| crystal | space group | case | method | calculated band gap [eV] | measured |
|---|---|---|---|---|---|
| SrInAs | P3m1 | - | PBEsol | 0.39 | - |
| Mg₂In₃AlO₈ | R-3m | - | GW (G0W0@r2SCAN) | 4.12 | - |
| ScSI | R-3m | - | TM | 1.73 | - |
| BaB₂GeO₆ | R-3 | uniaxial strain ∥ [0001]: +1.5% | DD-RSH-CAM | 8.44 | - |
| Mg₇S₂Se₃Te₂ | R3m | (0001) biaxial strain, ε = +1% | HSE06 | 2.28 | - |
| Zr₄InC₂S | P-6m2 | - | LDA | 0.00 | - |
| Hf₄RhIn | P4/mmm | (001) biaxial strain, ε∥ = +2.4%, ε⊥ = 0 | HSE06 | 0.00 | - |
| Al₃PBi₂ | P3m1 | lattice fixed to that of Al₃PSb₂ | HSE12 | 0.48 | - |
| Sr₂GaGe | Amm2 | - | HSE06 | 0.00 | - |
| MgZn4SSe4 | I-4m2 | - | r2SCAN+D4 | 2.26 | - |
| RhCdIn | Imma | - | HSE03 | 0.00 | - |
| low cristobalite (SiO₂) | - | (100) biaxial strain, ε∥ = +2%, ε⊥ = 0 | LDA | 5.97 | unstrained SiO2 (quartz, P3121): band gap 9.0 eV (approximate) |
| Mg₃Ga₂O₆ | R3m | - | r²SCAN | 3.25 | - |
| GaAl₄PN₄ | P1 | - | HSE06 | 3.15 | - |
| MgZrIrAl | F-43m | on the lattice of MgZrIrIn | BLYP | 0.60 | - |
| Pb₄SSe₂Te | R3m | - | HSE06 | 0.90 | - |
| BaZn₂AgGa | I4mm | - | AM05 | 0.00 | - |
| InGaTe2 | R-3m | - | HSE06 | 0.00 | - |
| Rh₂NiAl₃ | P4/mmm | - | mBEEF | 0.00 | - |
| TiCo₂Ge | Fm-3m | lattice fixed to that of TiCo₂Si | PBEsol+SOC | 0.00 | - |
| YHfNO₂ | I2₁2₁2₁ | - | mBEEF | 3.00 | - |
| WCo2 | Cmcm | - | PBEsol | 0.00 | - |
| AgHg₂BSe₄ | I-4 | (001) biaxial strain, ε = +0.8% | LC-ωPBE | 5.00 | - |
| Mg₂Al₃GaO₈ | Cm | - | PBEsol | 4.27 | - |